* Bi₂Si₃Se₉ (P6₃/m): HSE12 calculated smallest direct gap 2.475 eV
* Mg₄La₄Zn₃CdIn₄ (P4̄3m): optB86b-vdW (remark: doubtful: it includes the strain energy of another functional's geometry) formation energy -0.4 eV per atom
* Mg₄Sn₄TeSSe₆ (Cm): DFT (PBEsol) calculated smallest direct gap 0.671 eV
* CsRbAgBi (P21/m): HSE06 hybrid DFT density 5.181 g/cm³, mean distance to the nearest neighbour 3.336 Å, lattice constant a 6.943 Å, lattice constant b 6.833 Å, lattice constant c 7.540 Å, β of the conventional cell 106.4 °
* PtAuAg₂ (R3̄m): PET-MAD-S 1.6 (machine-learned potential) shear modulus (Hill average) 36.28 GPa, Young's modulus (Hill average) 99.82 GPa, elastic constant C11 219.7 GPa, elastic constant C12 112.2 GPa, elastic constant C13 89.57 GPa, elastic constant C33 190.1 GPa
* Pb3SSe2 (C2/c): LAK (remark: doubtful: it includes the strain energy of another functional's geometry) formation energy -0.7 eV per atom
* rock-salt MgTe, +1% axial strain along [001] at fixed cross-section: M11 calculated band gap 5.8 eV [experimental value: unstrained MgTe (phase not stated): band gap = 3.49 eV]
* Cs₂Na₂HgSb₂ (R3̄m): PET-MAD-S 1.6 (machine-learned potential) elastic constant C11 19.79 GPa, elastic constant C12 5.65 GPa, elastic constant C13 5.90 GPa, elastic constant C33 30.98 GPa, elastic constant C44 -4.91 GPa